DFT results

- hollandite-type MnO2, start: r²SCAN: G₀W₀@r2SCAN G₀W₀(r²SCAN) bandgap 2.21 eV, minimum direct quasiparticle gap within a single spin channel (G_0W_0, r²SCAN starting point) 2.37 eV, energy separation between spin-up and spin-down conduction band edges from one-shot GW on r2SCAN 0.00 eV, exchange splitting of the valence band maximum from G₀W₀ on top of r²SCAN 0.00 eV; vs measured: band gap 1.3 eV (α)